Q: What does r²SCAN give for arsenic(V) oxide in #19?
A: The elastic tensor component C11 is 222 GPa, the elastic tensor component C12 is 78.6 GPa, the elastic tensor component C13 is 75.3 GPa, the elastic tensor component C22 is 87.7 GPa, the elastic tensor component C23 is 88.8 GPa and the elastic tensor component C33 is 150 GPa.

Task: estimate the r²SCAN result for MgTiSiO5 in #9.
Answer: elastic tensor component C44 72.7 GPa, elastic tensor component C55 89.8 GPa, elastic tensor component C66 79.9 GPa, elastic tensor component C15 41.1 GPa, elastic tensor component C25 -6.6 GPa and elastic tensor component C35 17.6 GPa

Q: What does r²SCAN+rVV10 and r²SCAN give for BaLa2S4 in I-42d?
A: The elastic tensor component C11 is 125 GPa, the elastic tensor component C12 is 40.6 GPa, the elastic tensor component C13 is 33.7 GPa, the elastic tensor component C33 is 132 GPa, the elastic tensor component C44 is 31.8 GPa and the elastic tensor component C66 is 25.0 GPa.

Q: What does r²SCAN give for GeNb2O6 in #146?
A: The elastic tensor component C15 is 1.5 GPa.

Q: What does r²SCAN give for PtTiO4 (platinum titanium oxide) in #109?
A: The elastic tensor component C11 is 474 GPa, the elastic tensor component C12 is 35.9 GPa, the elastic tensor component C13 is 201 GPa, the elastic tensor component C33 is 441 GPa, the elastic tensor component C44 is 105 GPa and the elastic tensor component C66 is 25.0 GPa.

Task: estimate the r²SCAN+rVV10 and r²SCAN result for Tl3SbS3 in #160.
Answer: elastic tensor component C11 41.2 GPa, elastic tensor component C12 14.0 GPa, elastic tensor component C13 18.8 GPa, elastic tensor component C33 36.1 GPa, elastic tensor component C44 9.8 GPa and elastic tensor component C14 -0.4 GPa

Q: What does r²SCAN give for ordered Cd0.5Zn0.5S in #33?
A: The elastic tensor component C11 is 101 GPa, the elastic tensor component C12 is 56.3 GPa, the elastic tensor component C13 is 45.0 GPa, the elastic tensor component C22 is 103 GPa, the elastic tensor component C23 is 47.5 GPa and the elastic tensor component C33 is 119 GPa.

Task: estimate the r²SCAN+U and HSE06 result for BiScCr2O6 (bismuth scandium chromium oxide) in #146.
Answer: elastic tensor component C11 319 GPa, elastic tensor component C12 154 GPa, elastic tensor component C13 113 GPa, elastic tensor component C33 211 GPa, elastic tensor component C44 97.8 GPa and elastic tensor component C14 -11.6 GPa

Task: estimate the r²SCAN+U and HSE06 result for Ni2(O3)(SO4) in Pmn21.
Answer: elastic tensor component C44 49.4 GPa, elastic tensor component C55 16.5 GPa and elastic tensor component C66 53.9 GPa

Task: estimate the r²SCAN result for Cu2GeS3 in Cmc21.
Answer: elastic tensor component C11 138 GPa, elastic tensor component C12 59.8 GPa, elastic tensor component C13 45.0 GPa, elastic tensor component C22 134 GPa, elastic tensor component C23 45.8 GPa and elastic tensor component C33 163 GPa

Q: What does r²SCAN and HSE06 give for GdY15O24 (gadolinium yttrium oxide) in #5?
A: The elastic tensor component C44 is 74.6 GPa, the elastic tensor component C55 is 54.7 GPa, the elastic tensor component C66 is 73.1 GPa, the elastic tensor component C15 is -0.1 GPa, the elastic tensor component C25 is -0.1 GPa and the elastic tensor component C35 is 0.0 GPa.

Q: What does r²SCAN+rVV10 and r²SCAN give for Ba4GeP4 in #218?
A: The elastic tensor component C11 is 88.9 GPa, the elastic tensor component C12 is 22.9 GPa and the elastic tensor component C44 is 18.3 GPa.